{"formula": "Zr2Mn3Si", "sg": "P6_3/mmc", "xc": "r²SCAN", "remark": "the magnetic order is undecided", "net moment [μB per atom]": 0.00}
{"formula": "PrScSiO5", "sg": "P-1", "xc": "r²SCAN", "volume [Å³ per atom]": 12.8}
{"formula": "Sc7HfO4N4", "sg": "Cmmm", "xc": "r²SCAN", "volume [Å³ per atom]": 11.2}
{"formula": "Mn2Fe3NiB3", "sg": "Fmmm", "xc": "r²SCAN", "energy of formation [eV per atom]": -0.23}
{"formula": "NbAsS5", "sg": "C2/m", "xc": "r2SCAN+rVV10", "net moment [μB per atom]": 0.00}
{"formula": "CaZrO", "sg": "R3m", "xc": "r²SCAN", "volume [Å³ per atom]": 17.6}
{"formula": "Cs2S", "sg": "P63/mmc", "xc": "r2SCAN+rVV10", "energy of formation [eV per atom]": -1.08, "expt.": "Cs2S (Pnma): formation enthalpy -359.8 kJ/mol (single crystal, 298 K)"}
{"formula": "4H-BaRhO3", "sg": "P6_3/mmc", "xc": "GGA-PBEsol", "remark": "the magnetic order is undecided", "net moment [μB per atom]": 0.11}
{"formula": "In7Pa3O18", "sg": "P-1", "xc": "r²SCAN", "net moment [μB per atom]": 0.00}
{"formula": "TlNiInI6", "sg": "P-1", "xc": "r2SCAN+U", "computed band gap [eV]": 1.76}
{"formula": "ZnGaPS", "sg": "Pbcn", "xc": "r2SCAN+rVV10", "density [g/cm³]": 3.90, "cohesive energy [eV/atom]": 3.47}
{"formula": "Cm6NiTe2", "sg": "P-62m", "xc": "r²SCAN", "volume [Å³ per atom]": 28.0}